When an O vacancy near the interface of amorphous Al2O3 on amorphous SiO2 (0.5 Å into the amorphous Al2O3 from interface 2) is calculated with DFT (r2SCAN) (remark: one site in one model; shallow levels aren't counted; includes a wider rearrangement of the stack; a lower structure may be missing), the stable charge state at the VBM of amorphous Al2O3 is 2 e and the stable charge state at the CBM of amorphous Al2O3 is 0.00 e.